DFT (r2SCAN) gives hexagonal yttrium disilicide (shear strain of +3.38% between the [1-100] and [11-20] directions) a DOS near E<sub>F</sub> (about ±0.2 eV) of 0.546 states/eV per atom and a Fermi-surface average of v<sub>F</sub> of 7.203 10⁵ m/s.
hybrid DFT (HSE06) predicts that Z phase (NbCrN) ((100)-plane biaxial strain: +1.6%) has a DOS near E<sub>F</sub> (about ±0.2 eV) of 0.269 states/eV per atom.
mBEEF predicts that LuFeSi in Pnma, #62 (remark: doubtful: a missing or small moment may come from starting with too little spin, or none) has a formation enthalpy of -0.45 eV atom⁻¹.
PET-OMat-S (machine-learned potential) predicts that KLaHf<sub>2</sub>O<sub>6</sub> in Amm2, #38 (at 5 GPa) has a cell volume per atom of 13.6 Å^3/atom.
hybrid DFT (HSE06) gives InB<sub>3</sub>N<sub>4</sub> in Amm2, #38 ((010)-plane biaxial strain: +0.75%) a longest N bond length in the first coordination shell of 1.504 Å and a (010) out-of-plane strain of -0.707 %.
MACE-MPA-0 (machine-learned potential) predicts that MoRu<sub>2</sub>Ni in P4/mmm, #123 has a lowest q = 0 optical phonon frequency ν<sub>opt</sub> (minus sign if imaginary) of 92.86 cm^-1.
DFT (PBEsol) gives aluminum niobate (AlNbO<sub>4</sub>) in Cmcm, #63 (remark: doubtful: two programs disagree under PBEsol) a calculated energy band gap of 3.80 eV.
DFT (r2SCAN) predicts that Mg<sub>3</sub>Zn<sub>3</sub>Se<sub>4</sub>Te<sub>2</sub> in P3m1, #156 has an effective mass of electrons of 0.20 m_0.